Calculated properties

crystal	case	functional	remark	total electron ionization cross section at 8 eV [Å²]	total electron ionization cross section at 10 eV [Å²]	total electron ionization cross section at 12 eV [Å²]	total electron ionization cross section at 15 eV [Å²]	total electron ionization cross section at 20 eV [Å²]	total electron ionization cross section at 30 eV [Å²]
gaseous AlMe2(OH2)	name: aquadimethylaluminium	binary-encounter-Bethe (BEB) theory on Hartree-Fock orbitals with an ωB97M-V threshold	not checked against measurements	0.791	1.42	2.14	3.51	6.17	9.68